Calculated properties

amorphous InGaZnO4 of low density (4.75 g/cm³), Zn atom (neighbours O at 1.84, 1.87 and 1.94 Å; nearest metal Ga at 2.71 Å; 2.36 Å from the defect) at an O vacancy (charge +2; the missing O was bonded to 1 In, 1 Ga and 1 Zn; nearest metals In at 2.3 Å, Zn at 2.4 Å, Ga at 2.7 Å, Zn at 2.9 Å and Zn at 3.5 Å)
functional: DFT (r2SCAN)
remark: such values missed their lab check; a learned potential made the glass; includes a lasting rearrangement of the glass
electric quadrupole interaction constant C_Q(⁶⁷Zn): 50.4 MHz
η (EFG): 0.50